DFT results

Q: What does rev-vdW-DF2 give for tetragonal ReO3 (space group P4/mmm, #123)?
A: The computed band gap is 0.00 eV.
Experimentally, ReO3 (Pm-3m) has a band gap of 0 eV (metallic, no gap).

Task: estimate the PET-OMAD-S (machine-learned potential) result for tetragonal MoSi (space group P4/nmm, #129).
Answer: volume 13.8 Å³ per atom